First-principles data

Crystal	Symmetry	Case	Theory	Result
AgAlS2O8	C2/m	-	PBEsol	mean high-frequency relative permittivity 2.793; n<sub>∞</sub> (orientational average) 1.671
NbMoSe3Te	P-3m1	Bi substituting for Se (site 3 of 3), 1 in 18	r2SCAN+rVV10	a-axis length 3.451 angstrom; unit cell dimension c 26.63 angstrom; ⟨d<sub>NN</sub>⟩ (dopant site, 3-fold coordination) 2.870 angstrom; volume change per atom 0.844 %